Simulation summary

According to HSE06-D3(BJ)//r²SCAN+rVV10 with a ωB97M-V cluster correction, the etch step (*O)2SiCl2 + HCl(g) → (*O)SiCl3 + *OH (HCl breaking the Si-O back bond; once the site has reacted with 1 HCl) on α-cristobalite SiO<sub>2</sub>(101) with a surface chlorine density of 4.9 nm⁻² (1.63 nm² cell) (remark: r2SCAN+rVV10 missed its lab check on barriers) has an activation energy E<sub>a</sub> with respect to the adsorbed reactant state of 1.70 eV, an E(TS) − E(separated reactants) of 1.56 eV, an energy barrier for the reverse reaction of 0.59 eV and an overall energy barrier (largest rise from any state to a later one) of 1.70 eV.